Simulation summary

* orthorhombic Co1 Hf1 Si1 (Pnma), substitutional palladium impurity at the cobalt site, 1 out of 8: r²SCAN+rVV10 ΔE_sub -0.2 eV
* rhombohedral iridium(III) fluoride(11-20) (R-3c), d_slab = 12.4 Å: HISS+SOC EA 5.2 eV
* tetragonal tin(II) oxide, substitutional boron impurity at the tin site, 1 out of 16: r²SCAN+D3(BJ) density of electronic states g(E) within roughly 0.4 eV on either side of the Fermi level 0.100 states/eV per atom
* trigonal Mo3 S6 Te2 W1 (P3m1), substitutional iron impurity at the molybdenum site (site 1 of 3), 1 out of 9: r²SCAN+rVV10 calculated energy separation between the highest filled and lowest empty states 0.000 eV
* CsAcS2 (R3m), (11-20) surface, 6.6 Å film: r²SCAN+rVV10 EA 1.6 eV
* rhombohedral C2 Hf1 Ta1 (R-3m), neutral antisite tantalum on the hafnium sublattice, supercell of 28 atoms: LDA density of electronic states g(E) within roughly 0.4 eV on either side of the Fermi level 0.276 states/eV per atom
* orthorhombic scandium sesquitelluride(100) (Fddd), d_slab = 6.1 Å: PBEsol EA 4.4 eV
* monoclinic Ir2 O9 P1 W2 (Cm), pair in the far arrangement: LAK density of electronic states g(E) within roughly 0.4 eV on either side of the Fermi level 0.308 states/eV per atom